MS2 gives FeCoNi2 (Pmm2) (+2.25% shear strain between [001] and [100]) a net spin moment of 1.45 μ_B/atom.
LDA gives ZrVS3Se (Pm) a net spin moment of 0.17 μ_B/atom.
PBEsol predicts that BaSrCaFeO6 (I-4m2) has a net spin moment of 0.40 μ_B/atom.
WC predicts that cubic SnMn3 (Pm-3n) (keeping the V3Sn lattice) has a net spin moment of 2.37 μ_B/atom.
PBEsol predicts that trigonal Cr2VTi3N2 (P-3m1) has a net spin moment of 0.14 μ_B/atom.
HSE06 gives tetragonal manganese dihydride (MnH2) (I4/mmm) (under 10 GPa) (remark: not the ground state) a net spin moment of 0.00 μ_B/atom.
LDA predicts that LaCoZn3 (Pm-3m) has a net spin moment of 0.00 μ_B/atom.
MS-B86bl gives orthorhombic Fe2ReSi3 (Cmmm) a net spin moment of 0.70 μ_B/atom.
SOGGA predicts that tetragonal PdCoTi4 (P4/mmm) has a net spin moment of 0.07 μ_B/atom.
r2SCAN predicts that NbNi7 (Fm-3m) (on the lattice of NbRh7) has a net spin moment of 0.28 μ_B/atom.
PBEsol gives MoO2 (C2/m) a net spin moment of 0.64 μ_B/atom.
LDA gives TiCr2AlC2 (P63/mmc) (at 20 GPa) a net spin moment of 0.00 μ_B/atom.
LDA predicts that tetragonal In3PtMn2 (P4/mmm) has a net spin moment of 1.04 μ_B/atom.
vdW-DF-cx gives monoclinic IrRb4S4 (C2/m) (keeping the Cs4IrS4 lattice) a net spin moment of 0.31 μ_B/atom.
r²SCAN+rVV10 predicts that orthorhombic Al2ZnCo (Cmcm) has a net spin moment of 0.11 μ_B/atom.
r2SCAN predicts that tetragonal Al2PtRh2IrMn2 (P-4m2) (P-4m2 ordering, 33% unlike pairs) has a net spin moment of 1.15 μ_B/atom.
r2SCAN gives hexagonal MnHf3Sc3TeSe (P-6) (ferromagnetic (10-10) sheets with alternating magnetization) a net spin moment of 0.00 μ_B/atom.
PBEsol predicts that tetragonal Fe3Ta2Zr (P4/mmm) (+2.4% isotropic strain within the (001) plane) has a net spin moment of 0.33 μ_B/atom.
r²SCAN+SOC predicts that Y2CoCu (P4/mmm) (remark: not the ground state) has a net spin moment of 0.18 μ_B/atom.
r²SCAN+SOC gives tetragonal GdSH (P4/nmm) (under 2 GPa) a net spin moment of 2.33 μ_B/atom.
LDA predicts that cubic Ir7Cr (Fm-3m) (+1.5% isotropic strain within the (111) plane) has a net spin moment of 0.12 μ_B/atom.
SCAN+rVV10 gives rhombohedral CrHf3N4 (R-3m) a net spin moment of 0.25 μ_B/atom.
PBEsol gives NpCo2 (Fd-3m) (+2.25% biaxial strain in the (001) plane) a net spin moment of 0.68 μ_B/atom.
PBEsol predicts that monoclinic Au5Mo (P2/m) (+1.6% (001) biaxial strain, out-of-plane dimension fixed) has a net spin moment of 0.00 μ_B/atom.
revPBE0 predicts that Ag2FeCuP2O8 (P-4) (remark: doubtful: it relaxed to a cell whose proportions differ from the given one's by over 8%) has a net spin moment of 0.36 μ_B/atom.
LDA gives tetragonal CoUP2 (P4/nmm) (uniaxial [001] strain of +2%) a net spin moment of 0.26 μ_B/atom.
DD-r²SCANH gives triclinic C10H2CuF12O4 (P-1) a net spin moment of 0.03 μ_B/atom.
LDA predicts that tetragonal Ni6FeW (P4/mmm) (under 10 GPa) has a net spin moment of 0.55 μ_B/atom.
PBEsol gives tetragonal Ni2PdPt2Fe5 (P4/mmm) a net spin moment of 1.61 μ_B/atom.
HSE06 gives rhombohedral Sn4Co3 (R-3m) a net spin moment of 0.25 μ_B/atom.
LDA predicts that tetragonal Ni2PdPtFe6 (P4mm) has a net spin moment of 1.73 μ_B/atom.
rev-vdW-DF2 gives NiAgMn3 (Cm) a net spin moment of 2.18 μ_B/atom.